ordered Hf0.25Zr0.75O2 [#25], +1% strain applied along the [010] axis | DFT (PBEsol) | longest Hf–X distance (X = first-shell neighbor) 2.070 Å | mean ε_trans -0.326 %
hafnium zirconium titanium nitride Hf2ZrTiN4 [#10], -1% (001) biaxial strain | DFT (PBEsol) | longest Hf–X distance (X = first-shell neighbor) 2.247 Å | lattice strain perpendicular to the (001) planes 0.877 %
Hf3ZrN2 [Amm2] | DFT (PBEsol) | longest Hf–X distance (X = first-shell neighbor) 2.224 Å
Hf4CN3 [#65], -3% strain applied along the [100] axis | DFT (PBEsol) | longest Hf–X distance (X = first-shell neighbor) 2.285 Å | mean ε_trans 0.736 %